Simulation summary

Al (aluminum) (Fm-3m), N atom adsorption on the (111) surface, unreconstructed, B step (close-packed, triangular microfacet), vicinal (332), terrace width 13.1 Å, 1 N per 8.5 Å of step, N at the step bonded to 2 step-foot, 1 terrace and 1 step-edge Al by PBEsol → height above the unrelaxed step edge -1.41 Å, offset from the unrelaxed step edge towards the lower terrace 1.46 Å, shortest N-Al distance 1.92 Å
Rh (rhodium) (Fm-3m), Cu solute atom at the (111) surface, Cu adatom attached to the close-packed B-type step (triangular microfacet) of unreconstructed vicinal (332), terrace width 12.3 Å, one Cu per 8.0 Å of step by PBEsol → height above the unrelaxed step edge -0.20 Å, offset from the unrelaxed step edge towards the lower terrace 2.15 Å, shortest Cu-Rh distance 2.46 Å